H abstraction from H2O* forming OH* and H* on Mo(110) functionalized with 2.3 acac per nm², 1.75 nm² cell, acac: acetylacetonate
functional: harmonic transition-state theory on RPBE//rev-vdW-DF2
remark: the layer rearranges into a lower form than its reference; the layer has a lower arrangement that the search missed; the barrier may be too high, as the path starts above the reactants' lowest state
log10 of the site-normalized backward rate constant in s⁻¹ at unit coverages, 300 °C: -0.7